Computed values

Task: estimate the r2SCAN on r2SCAN+rVV10 geometries result for a C atom (bonded to O and Co; C-O 1.14 Å, C-Co 1.78 Å) of intact adsorbed Co(CO)3(NO) on hydroxylated (-111) face of monoclinic-phase HfO2 bearing 2.3 terminal and 2.3 bridging OH groups per square nanometer (surface concentration Γ = 0.76 nm⁻²) (remark: a bond of the surface opens; less sure, as electrons probably drifted into a level that the hole pulls down).
Answer: final-state partial charge on C from Bader analysis, including the charge of the core hole 0.45 e and Bader electron gain ΔN of the adsorbate in response to core ionization (overestimates the transferred charge) 0.20

Q: What does RPBE ΔSCF on r2SCAN+rVV10 geometries give for a Zn atom (bonded to 2 C, and to N and 2 Ta of the surface) of intact adsorbed ZnEt2 on distorted cubic TaN(100) without adsorbates (surface concentration Γ = 0.65 nm⁻²) (remark: not checked against measurements; the thin slab distorts; the surface is metastable, as it has a lower form; the slab is probably too thin, so it may be 0.4 eV off)?
A: The work-function-corrected Zn 2p3/2 core-level shift relative to Zn bonded to 2 C in gaseous ZnEt2 (adsorbate-free surface Φ added) is -2.72 eV.